First-principles data

formula  space group  case  functional  remark  vacancy–solute binding energy, positive for attraction [eV]
cubic IrAl  No. 221  zinc diffusion by exchange with a vacancy, substitutional on the Ir site, paired with V_Ir  RPBE on r2SCAN geometries  not checked against measurements  0.01